Computed values

At the r2SCAN meta-GGA level, TaN in P6̄m2 (WC prototype, fully relaxed shear in the (101̄0)[0001] slip system) shows a linear-elastic shear modulus of 251 GPa.

According to r2SCAN meta-GGA, MoSi₂ in I4/mmm (C11b structure, (011)[100] shear, all other stress components relaxed) has a linear-elastic shear modulus of 205 GPa.

At the r2SCAN meta-GGA level, RhAl in Pm3̄m (fully relaxed (112)[1̄1̄1] shear deformation) shows a linear-elastic shear modulus of 117 GPa.

At the r2SCAN meta-GGA level, RuAl in Pm3̄m (fully relaxed (123)[111̄] shear deformation) shows a linear-elastic shear modulus of 103 GPa.

According to r2SCAN meta-GGA, ZrB2 in P6/mmm (AlB2-type structure, in shear on (10-10) along [-12-10], other stresses relaxed) has a linear-elastic shear modulus of 260 GPa.

At the r2SCAN meta-GGA level, Ge in Fd3̄m (fully relaxed (001)[110] shear deformation) shows a linear-elastic shear modulus of 67 GPa.

According to r2SCAN meta-GGA, Si in Fd3̄m (fully relaxed (111)[1̄1̄2] shear deformation) has a linear-elastic shear modulus of 61 GPa.

At the r2SCAN meta-GGA level, Ta in Im3̄m (fully relaxed (110)[001] shear deformation) shows a linear-elastic shear modulus of 73 GPa.

According to r2SCAN meta-GGA, Ag in Fm-3m (in shear on (111) along [11-2], other stresses relaxed) has a linear-elastic shear modulus of 18.3 GPa.

At the r2SCAN meta-GGA level, MgO in Fm-3m (in shear on (111) along [11-2], other stresses relaxed) shows a linear-elastic shear modulus of 124 GPa.

At the r2SCAN meta-GGA level, Al3Sc in Pm-3m (L12 structure, in shear on (111) along [11-2], other stresses relaxed) shows a linear-elastic shear modulus of 85 GPa.

At the r2SCAN meta-GGA level, Nb in Im-3m (in shear on (123) along [11-1], other stresses relaxed) shows a linear-elastic shear modulus of 24.2 GPa.

At the r2SCAN meta-GGA level, GaAs in F4̄3m (fully relaxed (111)[112̄] shear deformation) shows a linear-elastic shear modulus of 39 GPa.